TaMoS2Se2 (Pmc21), neutral Se-on-S antisite (next to 1 Mo and 2 Ta), 24-atom cell by rVV10 -> DOS within ~0.4 eV of EF 0.526 states/eV per atom
Mg2Pt9Sb (P4/mmm), neutral V_Pt defect (site 2 of 4), 24-atom supercell by r2SCAN+SOC -> DOS within ~0.4 eV of EF 0.573 states/eV per atom
CrWN2 (Cm), Mo substituting for Cr, 1 in 8 by DFT (r2SCAN) -> DOS within ~0.4 eV of EF 0.374 states/eV per atom, spin polarization near the Fermi level -0.86 %, total spin magnetic moment of the cell 1.751 Bohr magnetons, largest local magnetic moment (spin contribution) 3.037 Bohr magnetons
Co2Ni2Cu3 (R3m), Fe_Ni defect (site 1 of 2), 25% Fe substitution by r2SCAN+rVV10 -> DOS within ~0.4 eV of EF 0.681 states/eV per atom, spin polarization near the Fermi level -57.94 %, total spin magnetic moment of the cell 11.88 Bohr magnetons, largest local magnetic moment (spin contribution) 2.869 Bohr magnetons
TaWS2Se2 (P3m1) by rev-vdW-DF2 -> DOS within ~0.4 eV of EF 0.372 states/eV per atom
ordered Hf0.5Zr0.5Se0.25S0.75Te (Cm) by r2SCAN+D3(BJ) -> DOS within ~0.4 eV of EF 0.277 states/eV per atom, E_mix (ref. HfZrSe2Te2 and HfZrS2Te2, both P-3m1) -0.053 meV atom⁻¹
Hf12Zn11CoN4 (R3m) by DFT (LDA) (remark: doubtful: the average over energy may be far from the value at the Fermi level itself, and can even change the other way) -> DOS within ~0.4 eV of EF 0.588 states/eV per atom
ordered Hf2Sn0.5Ge0.5 (P4/mcc), Al_Ge defect, 25% Al substitution by optB86b-vdW -> DOS within ~0.4 eV of EF 0.573 states/eV per atom
TiTe3 (P-1) by rVV10 -> DOS within ~0.4 eV of EF 0.419 states/eV per atom
SrZnBi2 (I4/mmm), neutral C interstitial, 32-atom cell by optB88-vdW -> DOS within ~0.4 eV of EF 0.290 states/eV per atom
PtAg3 (Pm-3m), Fe substituting for Ag, 16.7% Fe by WC -> DOS within ~0.4 eV of EF 0.572 states/eV per atom, spin polarization near the Fermi level -53.90 %, total spin magnetic moment of the cell 3.713 Bohr magnetons, largest local magnetic moment (spin contribution) 3.234 Bohr magnetons
EuCd2Sb2 (P-3m1), neutral Cd_i defect, 30-atom supercell by DFT (r2SCAN) -> DOS within ~0.4 eV of EF 0.535 states/eV per atom, spin polarization near the Fermi level 78.92 %, total spin magnetic moment of the cell 42.26 Bohr magnetons, largest local magnetic moment (spin contribution) 6.569 Bohr magnetons
Ti4Pt3 (R-3) by hybrid DFT (HSE06) -> DOS within ~0.4 eV of EF 0.691 states/eV per atom
Pt2ZnGa2 (P-3m1) by WC -> DOS within ~0.4 eV of EF 0.304 states/eV per atom
Ge10SiC (Cm), neutral Ge_i defect, 36-atom supercell by MS1 (remark: doubtful: the average over energy may be far from the value at the Fermi level itself, and can even change the other way) -> DOS within ~0.4 eV of EF 0.053 states/eV per atom
TiIr5 (Cmmm) by hybrid DFT (HSE06) -> DOS within ~0.4 eV of EF 0.600 states/eV per atom
La2Ni3MnSi4 (P-4m2) by DFT (r2SCAN) -> DOS within ~0.4 eV of EF 0.508 states/eV per atom, spin polarization near the Fermi level 10.93 %, largest local magnetic moment (spin contribution) 3.476 Bohr magnetons
Sr4In2N (I41/amd), Ca_Sr defect (13-fold site), 1 out of 16 by DFT (r2SCAN) -> DOS within ~0.4 eV of EF 0.417 states/eV per atom
TiRuNiAl (F-43m) by rev-vdW-DF2 -> DOS within ~0.4 eV of EF 0.699 states/eV per atom
L12 NbRu3 (Pm-3m), Al_Nb defect, 12.5% Al substitution by DFT (r2SCAN) -> DOS within ~0.4 eV of EF 1.075 states/eV per atom
TiAu4 (C2/m), Sb_Au defect, 1 out of 24 by HISS -> DOS within ~0.4 eV of EF 0.374 states/eV per atom
MnGaGe (P4/nmm) by hybrid DFT (HSE06) -> DOS within ~0.4 eV of EF 0.319 states/eV per atom, spin polarization near the Fermi level -27.18 %, largest local magnetic moment (spin contribution) 3.428 Bohr magnetons; vs experiment: ordered moment = 1.66 μB (Cu2Sb type, for Mn, M(I) site)
kotulskite (PdTe) (P63/mmc), Ru substituting for Pd, 1 in 16 by vdW-DF-C09 -> DOS within ~0.4 eV of EF 0.567 states/eV per atom
Y3Rh2AuIn3 (P-62m), Cd substituting for In, 5.56% Cd by HISS -> DOS within ~0.4 eV of EF 0.499 states/eV per atom
BaRh2Ga5 (C2/m) by DFT (PBEsol) -> DOS within ~0.4 eV of EF 0.457 states/eV per atom
La2Ni4GeP3 (Cmm2), Se_P defect (site 3 of 3), 1 out of 9 by DFT (PBEsol) -> DOS within ~0.4 eV of EF 0.535 states/eV per atom
W2B3 (Imm2), neutral V_W defect (8-fold site), 25-atom supercell by TM -> DOS within ~0.4 eV of EF 0.246 states/eV per atom
hexagonal WC (P-6m2) by HSE12 -> DOS within ~0.4 eV of EF 0.080 states/eV per atom
FePtNi5 (R3m) by DFT (PBEsol) -> DOS within ~0.4 eV of EF 1.309 states/eV per atom, spin polarization near the Fermi level -58.36 %, largest local magnetic moment (spin contribution) 2.599 Bohr magnetons
Ti5TaAl6 (Cmmm), Zr_Ti defect (next to 8 Al, 1 Ta and 3 Ti), 1 out of 15 by DFT (LDA) -> DOS within ~0.4 eV of EF 0.810 states/eV per atom
BaCuMnSe3 (Cmcm) by BLYP -> DOS within ~0.4 eV of EF 0.390 states/eV per atom, spin polarization near the Fermi level 79.24 %, largest local magnetic moment (spin contribution) 3.817 Bohr magnetons
Ba2Mg6Ge3 (P31m), neutral V_Ba defect, 33-atom supercell by r2SCAN-L -> DOS within ~0.4 eV of EF 0.372 states/eV per atom